Computed values

Q: What does r²SCAN+rVV10 give for the reaction [C6H5N]* + Hf(NMe2)4 → NMe2* + [C6H5N]Hf(NMe2)3 (Hf(NMe2)4 = tetrakis(dimethylamido)hafnium) at a full inhibitor layer of aniline (bound by aniline → C6H6N* + ½ H2; 4.0 per nm²), less one molecule per cell, on (0001) face of ruthenium with atomic oxygen adsorbed in one of every four hcp hollows (2×2 periodicity) (surface cell area 1.76 nm²)?
A: The shorter reacting Hf–N bond distance at the saddle point is 2.41 Å, the max of the two reacting Hf-N distances at the TS is 2.62 Å and the reacting N-Ru distance at the transition state is 2.20 Å.

Task: estimate the rev-vdW-DF2//r²SCAN+rVV10 result for MoO2Br2 adsorbed on a full inhibitor layer of butanethiol (bound by BuSH → C4H9S* + ½ H2; 6.1 per nm²), less one molecule per cell, on bare W(110) (1.48 nm² cell) (remark: not checked against measurements; it binds more strongly between the inhibitors; the adsorbed precursor is ionized, so this holds only at about one per cell; the reference layer relaxed to a lower form).
Answer: adsorption energy for molecular (undissociated) adsorption, negative if favorable -0.88 eV

Q: What does ωB97M-V//r²SCAN+rVV10 give for HfCl4 adsorbed on a full inhibitor layer of 1-hexyne (bound by BuCCH + OH* → C6H9* + H2O; 5.0 per nm²), less one molecule per cell, on a-HfO2 with a surface OH coverage of 6.7 per nm² (surface cell area 1.19 nm²) (remark: not checked against measurements; it binds more strongly between the inhibitors; one patch of a glass that a learned potential made)?
A: The adsorption energy for molecular (undissociated) adsorption, negative if favorable is -0.69 eV.

Q: What does transition-state theory on rev-vdW-DF2//r²SCAN+rVV10 give for the reaction [C4H9S]* + Ru(acac)2(CO)2 → [C4H9S]Ru(acac)2(CO)* + CO (Ru(acac)2(CO)2 = bis(acetylacetonato)dicarbonylruthenium) at a full inhibitor layer of butanethiol (bound by BuSH → C4H9S* + ½ H2; 5.6 per nm²) on bare TiN(100) (1.78 nm² cell, gas at 10 Pa) (remark: not checked against measurements; from a constrained structure, not a true saddle; the reference layer relaxed to a lower form; with estimated vibrations)?
A: The log k (base 10, k in s⁻¹) for the surface reaction from the adsorbed state at 250 °C is -57.1.